DFT results

a-SiO2 with an OH site density of 4.1 sites/nm², hydridodimethylaluminium adsorbed, A = 1.45 nm² per cell; r²SCAN+rVV10 (remark: not checked against measurements; one patch of a glass that a learned potential made; the slab has a lower form); energy change on adsorption of the intact molecule (negative if bound) -1.38 eV
bare Ir(111), bis(ethylcyclopentadienyl)ruthenium adsorbed on a full inhibitor layer of aniline (bound by aniline → aniline*; 1.3 per nm²), 1.59 nm² cell; rev-vdW-DF2//r²SCAN+rVV10 (remark: not checked against measurements); energy change on adsorption of the intact molecule (negative if bound) -1.12 eV
amorphous HfO2 with 6.7 OH per nm², Hf(NO3)4 adsorbed on a full inhibitor layer of acetic acid (bound by AcOH + OH* → C2H3O2* + H2O; 6.7 per nm²), less one molecule per cell,, 1.19 nm² cell; r²SCAN+rVV10 (remark: not checked against measurements; includes a rearrangement of the surface; one patch of a glass that a learned potential made); energy change on adsorption of the intact molecule (negative if bound) -1.64 eV
a-Al2O3 with an OH site density of 7.2 sites/nm², MoO2Cl2 adsorbed on a full inhibitor layer of butanoic acid (bound by nPrCOOH + OH* → C4H7O2* + H2O; 4.5 per nm²), less one molecule per cell,, A = 1.11 nm² per cell; HSE06-D3(BJ)//r²SCAN+rVV10 (remark: not checked against measurements; one patch of a glass that a learned potential made; the reference layer relaxed to a lower form; the slab has a lower form); energy change on adsorption of the intact molecule (negative if bound) -1.30 eV
clean Cu(111), tricarbonyl(trimethylenemethane)ruthenium adsorbed on a full inhibitor layer of butanoic acid (bound by nPrCOOH → C4H7O2* + ½ H2; 6.1 per nm²), A = 1.48 nm² per cell; rev-vdW-DF2//r²SCAN+rVV10 (remark: not checked against measurements); energy change on adsorption of the intact molecule (negative if bound) -0.33 eV
clean Mo(110), MoF6 adsorbed on a full inhibitor layer of 3-hexyne (bound by hexyne → C6H9* + ½ H2; 3.3 per nm²), less one molecule per cell,, A = 1.54 nm² per cell; r²SCAN+rVV10 (remark: not checked against measurements); energy change on adsorption of the intact molecule (negative if bound) -3.70 eV
clean W(110), MoCl5 adsorbed on a full inhibitor layer of acetone (bound by acetone → C3H5O* + ½ H2; 4.7 per nm²), A = 1.48 nm² per cell; r²SCAN+rVV10 (remark: not checked against measurements; the adsorbed precursor is ionized, so this holds only at about one per cell); energy change on adsorption of the intact molecule (negative if bound) -1.95 eV
amorphous Si3N4 with 4.3 NH2 and 4.3 NH per nm², tricarbonyl(1,3-cyclohexadiene)ruthenium adsorbed on a full inhibitor layer of acetic acid (bound by AcOH + NH2* → C2H3O2* + NH3; 4.3 per nm²), 1.16 nm² cell; optB88-vdW//r²SCAN+rVV10 (remark: not checked against measurements; one patch of a glass that a learned potential made; the slab has a lower form); energy change on adsorption of the intact molecule (negative if bound) -0.95 eV
clean Ru(0001), tricarbonyl(trimethylenemethane)ruthenium adsorbed on a full inhibitor layer of pinacolborane (bound by HBpin → BC6H12O2* + ½ H2; 2.5 per nm²), less one molecule per cell,, A = 1.57 nm² per cell; optB88-vdW//r²SCAN+rVV10 (remark: not checked against measurements); energy change on adsorption of the intact molecule (negative if bound) -3.33 eV
pristine TiN(100), MoCl5 adsorbed on a full inhibitor layer of diethyl disulfide (bound by Et2S2 → 2 C2H5S*; 2.8 per nm²), A = 1.78 nm² per cell; rev-vdW-DF2//r²SCAN+rVV10 (remark: not checked against measurements; its electronic state is in doubt; the adsorbed precursor is ionized, so this holds only at about one per cell); energy change on adsorption of the intact molecule (negative if bound) -1.16 eV
AlN(0001), with NH2 on three in four of the top Al atoms and NH3 on the rest, carrying the product of N-H* + Ru(EtCp)(dmpd) → N-Ru(EtCp)* + Hdmpd, H2 adsorbed, A = 1.00 nm² per cell; HSE06-D3(BJ)//r²SCAN+rVV10 (remark: not checked against measurements; the polar slab has an unscreened field; the precursor's own reaction is doubtful); energy change on adsorption of the intact molecule (negative if bound) -0.14 eV
adsorbate-free (010) face of NiSi (Miller indices referred to the Pnma cell with b shortest), MoCl5 adsorbed on a full inhibitor layer of butanethiol (bound by BuSH → C4H9S* + H*; 4.4 per nm²), A = 1.13 nm² per cell; rev-vdW-DF2//r²SCAN+rVV10 (remark: not checked against measurements; the adsorbed precursor is ionized, so this holds only at about one per cell; the slab has a lower form); energy change on adsorption of the intact molecule (negative if bound) -1.30 eV